First-principles data

When the gas-phase reaction Hf(iBu)(NMe2)3 → HfH(NMe2)3 + Me2C=CH2 is calculated with transition-state theory on r2SCAN-D4//PBE0-D3(BJ) (remark: not checked against measurements), the log10 of the high-pressure-limit rate constant in s⁻¹ at 200 °C is -0.7, the log10 of the high-pressure-limit rate constant in s⁻¹ at 300 °C is 1.7 and the log10 of the high-pressure-limit rate constant in s⁻¹ at 400 °C is 3.4.

When a silicon dangling bond back-bonded to three oxygen atoms near the interface of SiO₂ with Si(111) (4.8 Å into the amorphous SiO2 from interface 2, total charge 0, reaction: Si• + H2 → Si-H + H) is calculated with DFT-r2SCAN (remark: one path at one site in one model; the same calculation in HSE06 missed its lab check), the forward activation energy is 0.35 eV, the reverse energy barrier is 0.15 eV and the reaction energy (negative = exothermic) is 0.20 eV.

When interstitial Si in β-Si3N4 in P63/m (charge +3, spin 1/2, about Cs symmetry, nucleus: N with 3 Si at 1.76 to 1.80 Å, 2.29 Å from the atom with the most spin) is calculated with DD-PBE0 on HSE06 geometries, the isotropic ¹⁴N hfcc is 19.9 MHz, the dipolar hyperfine coupling T of ¹⁴N (A∥ = A_iso + 2T) is 6.71 MHz and the ∫(ρ↑ − ρ↓) dV over the atom's Voronoi cell is 0.125 electrons.

We ran r2SCAN+rVV10 on an F atom (bonded to Ga and Zn of the surface) of reacted F2 (split into F (on Ga and Zn) and F (on Zn)) on clean amorphous InGaZnO₄ surface (0.86 nm⁻² coverage) (remark: one small patch, and a learned potential made the glass; other products may be lower) and found that its F–Ga(surf) bond length is 1.87 Å, its F–Zn(surf) bond length is 2.05 Å and its vertical distance above the highest heavy atom of the adsorbate-free surface is -1.4 Å.

We ran RPBE//rev-vdW-DF2 on H₂O/δ-Ni₂Si(100) (Ni-terminated, axes b < a < c) (remark: the same calculation in rev-vdW-DF2 missed its lab check) and found that its energy of adsorption (negative = exothermic) is -0.33 eV.

We ran r2SCAN+rVV10 on the reaction Si-O + H2O → Si-OH + H-O of one molecule with one Si-O bond in a-Y₂Si₂O₇ (at one 1.62 Å bond picked as typical, with the attacked Si bonded to 4 O, and the leaving O to 1 Si and 2 Y at angles of 96° and 122° to the bond, in the product) (remark: a learned potential made the glass; other bonds change too; the molecule splits at another bond first; the attacked bond doesn't fully break) and found that its Bader charge on the attacked Si atom is 3.23 e, its net atomic charge of the leaving O from Bader analysis is -1.46 e, its Bader charge of the oxygen from the molecule is -1.46 e and its atoms-in-molecules (AIM) net charge of the transferred hydrogen is 0.65 e.

We ran a mean-field microkinetic model on RPBE//rev-vdW-DF2 (worse than guessing on published processes) on thermal ALD Ru on Ru(0001), pulse sequence Ru(EtCp)2 → O₃ (doses: 10 Pa for 2 s then 100 Pa for 10 s, with 5 s purges) (remark: this model missed its lab check; the model has no sink for the precursor's carbon, so any that stays limits growth; etching; that may be false, as this functional puts deposition too far uphill; etching may be this functional's error) and found that its net areal density of Ru atoms added per cycle at 400 °C is -1.1 atoms/nm².

When a perovskite SrHfO₃ supercell of 8 formula units with 1 Hf replaced by Sc and another 1 by Ta (lowest-energy config. found, stress = 0, SG P1̄, pseudocubic a ≤ b ≤ c) is calculated with DFT (LDA) (remark: not checked against measurements), the unit-cell dimension a is 4.020 Å, the length of lattice vector b is 4.024 Å, the cell length c is 4.026 Å, the unit-cell volume per formula unit (V/Z) is 65.12 Å3, the average bond angle at the anions bridging octahedra is 156.4 degrees and the maximum angular distortion of the unit cell from 90° is 0.4 degrees.

We ran rev-vdW-DF2 on the reaction Mo(OH)* → MoO* + H* on Mo(110) (remark: this method puts whole depositions too far uphill) and found that its surface reaction energy ΔE, each adsorbate in its own cell is -1.02 eV.

We ran rev-vdW-DF2//PBE0-D3(BJ) on the gas-phase reaction CH3Br → CH3 + Br and found that its ΔH_rxn at 298 K is 297.2 kJ/mol.

When an O atom (bonded to 2 Ga and 2 Zn; 3.10 Å from the defect) at an O vacancy holding two H (charge +2; as one H on metal and a hydroxyl; the missing O was bonded to 2 Ga and 1 Zn; nearest metals Ga at 1.8 Å, Ga at 1.9 Å, Zn at 2.1 Å, Ga at 2.5 Å and Ga at 3.7 Å) in amorphous In-Ga-Zn oxide (In:Ga:Zn = 2:1:1) is calculated with HSE06 on r2SCAN geometries (remark: such values missed their lab check; a learned potential made the glass), the ¹⁷O quadrupolar coupling constant C_Q is -3.35 MHz.

We ran HSE06 on r2SCAN+rVV10 geometries on layered hexagonal Al₀.₆₇Sc₀.₃₃N doped with 4.17 cat% Gd, held flat (fully relaxed Al₃₀Sc₁₆Gd₂N₄₈ supercell, one special quasi-random structure) (remark: not checked against measurements; 4f levels left out) and found that its E_VBM − E_VBM(wurtzite), aligned at the anions is 1.27 eV and its lowest unoccupied level relative to that of the wurtzite phase, aligned at the anions is -0.71 eV.

When Os_Mo point defect in suspended monolayer 2H-MoS₂ is calculated with r2SCAN+rVV10 + spin-orbit coupling (remark: such values missed their lab check), the (−/0) thermodynamic transition level above the valence band edge is 1.90 eV, the (−/0) thermodynamic transition level below the conduction band edge is -0.17 eV and the (0/-1) transition level referenced to vacuum is -4.22 eV.

When Ca-doped polar orthorhombic HfO₂ (Pca2₁) with Ca on 3.12% of cation sites and charge-compensating vacancies on 1.56% of O sites ((001) film, +2% biaxial strain, Hf₃₁CaO₆₃ SQS cell, homogeneous polarization switching with polar and spacer layers interchanged) is calculated with r2SCAN+rVV10 (remark: this method missed its lab check; the path passes a structure below both polar states; real films switch at far lower fields), the intrinsic coercive field from the maximum slope of the switching path, forward is 21.9 MV/cm and the intrinsic coercive field from the maximum slope of the switching path, backward is 15.3 MV/cm.

We ran transition-state theory with Eckart tunneling on PBE0-D3(BJ)//ωB97X-D3(BJ) (ωB97X-V for some structures) on the gas-phase reaction MoO2Br2 + SiH(NH2)3 → MoH(O)2Br + SiBr(NH2)3 (second reactant: a molecular model of a hydride on nitride; surface modeled: silicon nitride) (remark: not checked against measurements; another of the model's groups binds in the highest saddle, which may lie too low) and found that its log10 k_HPL at 100 °C (k in cm³/molecule/s) is -18.9, its log10 k_HPL at 200 °C (k in cm³/molecule/s) is -18.4, its log10 k_HPL at 300 °C (k in cm³/molecule/s) is -18.0 and its log10 k_HPL at 400 °C (k in cm³/molecule/s) is -17.7.

We ran DFT-r2SCAN on KGa in Pnma, no. 62 (r²SCAN geometry, b < c < a setting) and found that its v_F (Fermi-surface average) is 5.29 ×10⁵ m/s.

We ran RPBE//rev-vdW-DF2 on the reaction Al(CH3)3F* → Al(CH3)3* + F* on Al-terminated RuAl(100) precovered with 16.7 F per nm² (periodic surface cell of 1.07 square nanometres) (remark: this method puts whole depositions too far uphill; the surface itself rearranges; an adsorbed state may be short-lived; the search may have missed a lower arrangement of the layer) and found that its surface reaction energy ΔE, each adsorbate in its own cell is 0.11 eV.

We ran DFT-PBEsol on Ce:ZrO₂ in the antipolar Pbca phase, 9.38 cation% Ce (fully relaxed Zr₂₉Ce₃O₆₄ supercell, one special quasi-random structure) (remark: not checked against measurements) and found that its computed electronic band gap (counting any defect levels) is 2.2 eV.

We ran r2SCAN on r2SCAN+rVV10 geometries on Yb substituting for Al at the 180° domain wall on (101̄0) in wurtzite AlN (zigzag IDB*, defect charge 0 e, 1 defect/93 Å² of domain wall, wall constrained to stay flat while moving) (remark: not checked against measurements) and found that its migration barrier for the domain-wall step through the defect, easier direction is 3.239 eV, its barrier to the wall stepping through the defect in the less favorable direction is 3.350 eV, its highest overall energy barrier for domain-wall motion past the defect in the easier direction is 3.319 eV, its ΔE_barrier for the DW to pass the defect, overall, harder direction is 3.350 eV and its total barrier to moving the same area of domain wall with no defect present is 3.110 eV.

We ran ωB97M-V//PBE0-D3(BJ) on the gas-phase reaction BCl2(OtBu) → BCl2(OH) + Me2C=CH2 (remark: not checked against measurements) and found that its one-step enthalpic barrier at 298 K is 193.0 kJ/mol, its ΔG^‡ for one step at 298 K, 1 bar is 185 kJ/mol, its ΔG^‡ for one step at 500 K, 1 bar is 180 kJ/mol and its ΔG^‡ for one step at 700 K, 1 bar is 177 kJ/mol.

When Sn on Si's site next to interstitial H in diamond cubic Si in Fd-3m (charge -1, C3v symmetry, atom: the defect's H, with 1 Si as neighbours) is calculated with DFT-r2SCAN, the ω_E (stiffest axis, all other atoms clamped) is 1375 cm-1, the second-highest vibrational wavenumber from the single-atom partial Hessian (all other atoms frozen) is 767 cm-1 and the Einstein wavenumber along the softest principal axis (all other atoms fixed) is 766 cm-1.

We ran r2SCAN+rVV10 on a parallel bilayer of GaSe-type AlTe on InSe with its upper layer shifted 1/6 of the cell's long diagonal from AbbA AbbA stacking (sites lettered from the bottom, anions in capitals, strained to a common lattice, AbbA BccB is at 1/3) (remark: not checked against measurements) and found that its stacking energy relative to AbbA BccB is 52.07 meV per unit cell, its interlayer separation measured between the facing planes of atoms is 3.778 Å and its potential step ΔV (upper minus lower vacuum) is 79.4 mV.

When the reaction Al-O + NH3 → Al-NH2 + H-O of one molecule with one Al-O bond in a-HfAl₂O₅ (for one 1.8 Å Al–O bond chosen for its low-energy transition state, attacked Al coordinated by 4 O, leaving O by 3 Al, Al–O–Al angles 120° and 131° to that bond) is calculated with r2SCAN+rVV10 (remark: barely checked against measurements; a learned potential made the glass; other bonds change too; probably about 0.2 eV too low, to judge by coupled cluster on molecules; the search is unsure in glasses with a metal; includes a lasting rearrangement of the glass), the energy of the activated complex relative to the free gas and the bare glass is 0.57 eV.

We ran ωB97M-V/SMD//B3LYP-D4 on Si(OH)₃-Cl + H₃O⁺(aq) (acid hydrolysis, Si–Cl cleavage) (3 added explicit waters, c(etchant) = 1 mol/L, along the associative path) (remark: this method missed its lab check; probably too high, as the hydronium must stay beside the bond) and found that its activation free energy at 25 °C (largest rise from the reactants or any earlier minimum) is 64.6 kJ/mol, its log₁₀(k_TST/s⁻¹) per bond (25 °C, [etchant] = 1 M) is 1.5 and its log10 of the dilute-limit bimolecular TST rate constant per bond in M⁻¹ s⁻¹ at 25 °C is 1.5.

When the gas-phase ion-pair formation e⁻ + GeMe2(NH2) → GeMe2⁺ + NH2⁻ + e⁻ is calculated with CCSD(T)//ωB97X-D3(BJ) (remark: not checked against measurements), the thermochemical threshold E_th(0 K) is 9.76 eV.

We ran r2SCAN+rVV10 on trichloro(cyclopentadienyl)hafnium adsorbed on a full inhibitor layer of butanethiol (bound by BuSH → C4H9* + S* + ½ H2; 2.7 per nm²), less one molecule per cell, on clean W(110) (1.48 nm² periodic slab model) and found that its minimum Cl(molecule)–W(surface) distance is 2.55 Å, its minimum Hf(molecule)–W(surface) distance is 2.90 Å, its vertical position of the precursor's Hf atom relative to the topmost non-hydrogen atom of the unperturbed layer, positive above is -1.8 Å and its Bader net charge of the adsorbate is -0.61 e.

When the gas-phase reaction PH2Me → PH + CH4 is calculated with ωB97M-V//PBE0-D3(BJ) (remark: not checked against measurements), the heat of reaction at 298 K (ΔH, negative if exothermic) is 192.0 kJ/mol, the Gibbs free energy of reaction at 298 K and 1 bar is 155 kJ/mol, the Gibbs free energy of reaction at 500 K and 1 bar is 130 kJ/mol and the Gibbs free energy of reaction at 700 K and 1 bar is 105 kJ/mol.

We ran HSE06 on r2SCAN geometries on the coherent twin boundary with (111) as the twin plane in gallium(III) antimonide in F4̄3m, no. 216 (rotation-type twin, normal tensile strain ε_⊥ = 3%, enthalpy at the fixed stress of that strain, twin-to-twin separation 36 Å) (remark: not checked against measurements) and found that its computed E_g without the fault is 0.447 eV.

When wz-Al₀.₇₅Sc₀.₂₅N with Si and compensating vacancies on 6.25% and 2.08% of the cation lattice sites, respectively ((0001) film, ε_xx = ε_yy = +2%, single SQS cell (Al₃₂Sc₁₂Si₃N₄₈)) is calculated with r2SCAN+rVV10, the mean Born effective charge of nitrogen at right angles to the c axis is -2.70 e and the Z*_33(N), mean, with axis 3 along c is -2.90 e.

We ran HSE06 ΔSCF on r2SCAN+rVV10 geometries on a surface Al atom (bonded to F and 3 O; 1.6 Å below the adsorbate-free surface's top heavy atom) beside intact adsorbed EtSH on a-Al₂O₃ with F coverage of 7.2 nm⁻² (0.90 nm⁻² coverage) (remark: its lab check passed, but had no case like this; one small patch, and a learned potential made the glass; the surface is metastable, as it has a lower form; its calibration, in a metal, may not carry over; a bond of the surface opens) and found that its Al 2p3/2 core ionization energy (relative to the vacuum level of the surface with no adsorbate, calibrated using one experimental peak) is 81.11 eV.

We ran rev-vdW-DF2 on BO adsorbed on the Si-terminated TaSi₂(101̄2) surface (remark: this method missed its lab check) and found that its formation energy E_f with respect to gaseous BH₃, H₂O and H₂ is -1.85 eV.

When polar orthorhombic (Pca21) ZrO2 with Lu on 12.5% of the cation sites and Nb on 12.5% of the cation sites (stress-free, one quasi-random Zr24Lu4Nb4O64 cell, single domain, axis 1 the long one and 3 along the polarization as counted from fluorite) is calculated with DFT-HSE06 (remark: not checked against measurements), the elastic constant C44 is 83 GPa, the elastic constant C55 is 69 GPa and the elastic constant C66 is 111 GPa.